Simulation summary

Compound, Case, Theory, Remark, Local cation–anion polar displacement normal to the interface at cation plane 2 [angstrom], Local cation–anion polar displacement normal to the interface at cation plane 3 [angstrom], Local cation–anion polar displacement normal to the interface at cation plane 4 [angstrom], Local cation–anion polar displacement normal to the interface at cation plane 5 [angstrom], Local cation–anion polar displacement normal to the interface at cation plane 6 [angstrom], Local cation–anion polar displacement normal to the interface at cation plane 7 [angstrom]
a shorted capacitor of polar (Pca21) Hf0.5Zr0.5O2 (001) between Ta-ended TaN(111) electrodes, "8 cation planes thick, ordered alloy, rock-salt TaN strained to fit the film, abrupt single-domain model, polarization counted from cubic fluorite, with 1/2 H added for each outermost cation at its top interface, polarized toward the top interface, planes counted from the interface that the polarization points away from", r2SCAN+rVV10, not checked against measurements; an electrode reconstructed, 0.27, 0.28, 0.28, 0.29, 0.29, 0.29